First-principles data

A silicon atom occupying an indium lattice site (SiIn) (site 1 of 2) in Ba1 In2 O4 in P2_1/m, monoclinic (site fraction 1/8) was studied in r2SCAN, where its energy of substitution equals -0.1 eV.

Within HSE06, a palladium atom occupying a nickel lattice site (PdNi) in Cu1 In5 Ni6 in P-6m2, hexagonal (site fraction 1/18) is found to have an energy of substitution of -0.7 eV.

Rb at the K position in Cs<sub>2</sub>KRhF<sub>6</sub> in Fm-3m, no. 225 (1 in 4) was studied in PBEsol, where its energy of substitution equals 0.3 eV.

Within r2SCAN, a cesium atom occupying a rubidium lattice site (CsRb) (10-fold site) in Co1 O2 Rb5 Te1 in P4/mmm, tetragonal (site fraction 1/20) is found to have an energy of substitution of 0.0 eV.

Within r2SCAN+D3(BJ), a nickel atom occupying a niobium lattice site (NiNb) in 1T-NbS2 in P-3m1, trigonal (site fraction 1/9) is found to have an energy of substitution of 3.0 eV.

Within OFR2, a tin atom occupying a magnesium lattice site (SnMg) in Bi1 C1 La2 Mg1 in P4/mmm, tetragonal (site fraction 1/6) (remark: doubtful: it includes the strain energy of another functional's geometry) is found to have an energy of substitution of 0.5 eV.

Pb substituting for In in ScInMnSe3 in Cmcm (1 in 6) was studied in r2SCAN (remark: not the ground state), where its energy of substitution equals 0.4 eV.

Within r2SCAN+SOC, Pb substituting for Ga in Hf5Ga in Cmmm (1 in 6) (remark: doubtful: it includes the strain energy of another functional's geometry) is found to have an energy of substitution of 0.7 eV.

An antimony atom occupying a silicon lattice site (SbSi) in La1 Mg1 Rh1 Si2 in I-4m2, tetragonal (site fraction 1/10) was studied in MACE-MPA-0 (machine-learned potential), where its energy of substitution equals 0.2 eV.

Within r2SCAN+rVV10+SOC, Ga substituting for Ge (site 4 of 4) in SnGe2Te3 in Cm (1 in 12) (remark: doubtful: it includes the strain energy of another functional's geometry) is found to have an energy of substitution of -0.3 eV.

A silver atom occupying a platinum lattice site (AgPt) (next to 4 Al and 8 Pt) in Al1 Pt6 Sc1 in P4/mmm, tetragonal (site fraction 1/24) was studied in SOGGA, where its energy of substitution equals 0.7 eV.

S substituting for Ge (5-fold site) in Ru2Ge3 in P-4c2 (1 in 24) was studied in vdW-DF-cx (remark: doubtful: it includes the strain energy of another functional's geometry), where its energy of substitution equals 1.3 eV.

Within r2SCAN+D3(BJ)-ATM, a fluorine atom occupying a nitrogen lattice site (FN) (site 2 of 2) in Mo1 N6 Sc5 in C2/m, monoclinic (site fraction 1/18) (remark: doubtful: it includes the strain energy of another functional's geometry) is found to have an energy of substitution of -1.7 eV.

Within HSE06, a zinc atom occupying a copper lattice site (ZnCu) (site 2 of 3) in Ag3 Cu3 P2 S8 in P1, triclinic (site fraction 1/6) is found to have an energy of substitution of 0.6 eV.

Within PBEsol, a fluorine atom occupying a boron lattice site (FB) in hexagonal HfB2 (site fraction 1/16) is found to have an energy of substitution of 3.4 eV.

A copper atom occupying a cobalt lattice site (CuCo) (site 1 of 2) in Co2 Ga2 Ir1 Mn2 Ni1 in P-4m2, tetragonal (site fraction 1/8) was studied in MACE-MPA-0 (machine-learned potential), where its energy of substitution equals 0.5 eV.